CuAl5S8 (P-42m) by r²SCAN → B0 53 GPa
B2 Cr1 Ga1 O6 (R-3, #148) by Boltzmann equation in r2SCAN+U (remark: without scattering by spins) → κ_lat anisotropy ratio (max/min) at 300 K from BTE calculations using r2SCAN with a Hubbard U correction 1.12, lattice thermal conductivity along the least conductive direction at 300 K (BTE, r2SCAN+U) 22.14 W m-1 K-1, average lattice thermal conductivity at 300 K from the Boltzmann transport equation with r2SCAN+U 23.84 W m-1 K-1, average lattice thermal conductivity at 300 K for a grain size of 20 nm (r2SCAN+U) 7.32 W m-1 K-1
O3 Y1 Zr1 (C2, #5) by r²SCAN → net spin moment 0.00 μB/atom
Pd6 Pr1 Th1 (Fm-3m, #225) by r²SCAN → minimum plasma frequency over polarization directions 4.28 eV, ωp,mid/ωp,max (principal values) 1, solar-weighted absorptance of a planar surface 52 %, visible light transmission (VLT) at 10 nm film thickness 17 %, plasmonic FOM (−Re ε/Im ε) at 633 nm 0.00, reflectance (633 nm) 51 %
Ag1 Ca2 Si3 (Fmmm, #69) by r²SCAN → net spin moment 0.00 μB/atom
Cu1 In1 Mg1 Te3 (Cm, #8) by HSE06 → BTE-calculated κ_latt in the direction of easiest heat flow at 300 K (DFT-HSE06) 6.91 W m-1 K-1
Zr4SiC3 (P63/mmc) by r²SCAN → density ρ 6.06 g/cm3, energy relative to the most stable decomposition products 54 meV per atom, atomisation energy per atom 7.22 eV/atom, density of states at the Fermi level 0.24 per eV per atom
Al2 N1 P1 (P-3m1, #164) by r²SCAN → volume 15.8 Å3/atom
Al2 Mg1 N4 Si1 (Pmn21, #31), temperature: 300 by Boltzmann equation in r2SCAN → avg. lattice thermal conductivity (LTC) at 300 K with the r2SCAN meta-GGA 103.41 W m-1 K-1, minimum over directions of the lattice thermal conductivity κl at 300 K from r2SCAN Boltzmann transport 99.39 W m-1 K-1, κL,max/κL,min at 300 K (r2SCAN, BTE) 1.08, r2SCAN BTE mode-averaged phonon linewidth normalized by frequency at 300 K 0.30 %, Wigner coherence term as a fraction of the total lattice thermal conductivity at 300 K (r2SCAN, Boltzmann transport) 0.00 %
Mg1 Na2 Tl1 (P63/mmc, #194) by r2SCAN, for the best-conducting or the mean polarisation → ħω_p of the lowest plasmon (most conductive polarisation or polarisation average) 9.06 eV
orthorhombic dibarium silicate (Pnma, #62) by a photodiode's simulation (drift-diffusion, with HSE06's gap and AMSET on r2SCAN's bands) (remark: for evenly absorbed light, since the calculation absorbs none) → photodetector bandwidth 0.14 GHz, photocurrent density at saturation 73.9 A/cm²
Ag2 Al1 Ga1 S2 Se2 (11-1) (C2, #5) by r²SCAN → surface energy per unit area 0.40 J m-2